First-principles data

Fe12Ir2AlSn [P2/m] | hybrid DFT (HSE06) | theoretical band gap 0.0 eV
Lu2Ge2O7 [C2/m] | rSCAN | theoretical band gap 4.4 eV
LaNiAgSi2 [P4/nmm], (100) surface, 6.3 Å film | HISS | theoretical band gap 0.0 eV
Fe14CoNi [I4/mmm] | PBEsol+DMFT | theoretical band gap 0.0 eV